First-principles data

We ran ωB97M-V/SMD//B3LYP-D4 on the second transition state in the aqueous cleavage of the Zn-O bond of Zn(OH)(H2O)2-OIn(OH)2(H2O) (a cluster model of an oxide of In, Ga, Zn or Sn, such as IGZO or ITO) by HF (3 further explicit waters, etchant at 1 mol/L, a path on which the metal first binds the new group; at this point: Zn-O breaks) and found that its central Zn atomic charge (IAO) is 1.58 e and its q_IAO(leaving O) is -0.94 e.